tetragonal NaLiAsPN4 [I-4], +1.5% axial strain in the [001] direction by DFT-PBEsol (remark: doubtful) => hole mass (harmonic mean over directions) 1.429 m_e
BaSnGe2O7 [Imma] by PBE0 => calculated smallest direct gap 3.244 eV
orthorhombic GaScBN3 [Amm2] by DFT (LDA) => electron effective mass 0.43 electron masses
Y3TaO7 [Cmcm], +2% biaxial strain in the (001) plane, other dimensions held by PET-OMat-S (machine-learned potential) => energy relative to the unstrained cell 11.15 meV/atom, mean in-plane stress, positive in tension 6.336 GPa
trigonal TiSiC2 [P3m1] by optB86b-vdW => calculated band gap 0.92 eV
SiS2 [Pa-3] by DFT-r2SCAN (remark: doubtful: it includes the strain energy of another functional's geometry) => energy relative to the Ibam structure 576.6 meV/atom
orthorhombic Y3BiO4Se2 [Amm2], (010) in-plane biaxial strain of +1% by r²SCAN+rVV10 (remark: doubtful: the k-points may have missed a band edge, or a crossing of bands) => hole mass (harmonic mean over directions) 0.725 m_e
tetragonal GeHfO4 [P-421m] by DFT-PBEsol => elastic Debye temperature 568.7 K